Within PET-OMat-S (machine-learned potential), wurtzite SiC ((0001) biaxial strain, ε = -0.75%) is found to have an energy relative to the unstrained cell of 2.205 meV/atom and a mean in-plane stress, positive in tension of -4.557 GPa.